Calculated properties

## Hf3ZrSeS3Te4 in Cm
MACE-MPA-0 (machine-learned potential) results
remark: doubtful: it includes the strain energy of another functional's geometry
energy relative to the composition-weighted average of Hf3ZrSe4Te4 and Hf3ZrS4Te4 in their Cm forms: 2.592 meV atom⁻¹